Y3Zn2CdIn6 [C2/m] | r²SCAN | V/N 22.9 A^3/atom
CaGaAlS₄ [Cmcm] | GGA-PBEsol | V/N 22.4 A^3/atom
BaNiSn3 [I4mm], +1% biaxial strain in the (001) plane | SG4 | V/N 25.0 A^3/atom
La₂Ga₂TeSe₃ [Pm] | optPBE-vdW | V/N 26.7 A^3/atom